{"formula": "B1 AgBr", "observed": "bulk modulus 40.5 GPa (rock salt, single crystal, 300 K, adiabatic, from single-crystal elastic constants, ultrasonic pulse)", "xc": "GFN1-xTB (tight binding)", "bulk modulus B [GPa]": 55}
{"formula": "Ru6GaSn", "sg": "P-6m2", "xc": "revPBE", "calculated E_gap [eV]": 0.00}